First-principles data

## a-InGaZnO4 (cooling rate 270 K/ps), In atom (with a share of the trapped electrons; neighbours O at 2.11, 2.14, 2.16 and 2.19 Å; nearest metal In at 2.85 Å; 4.11 Å from the defect) at interstitial H (charge -1; as a hydroxyl; nearest metals Ga at 2.2 Å, In at 2.6 Å, In at 2.6 Å, Zn at 2.9 Å and In at 3.4 Å)
HSE06 on r²SCAN geometries results
remark: such values missed their lab check, which had only other elements; a learned potential made the glass; it may ionize in a larger cell; metals trap two of the electrons, and in HSE06 such forms are almost never as stable as charge +1
quadrupole coupling C_Q of ¹¹⁵In: 185 MHz
field-gradient asymmetry η: 0.27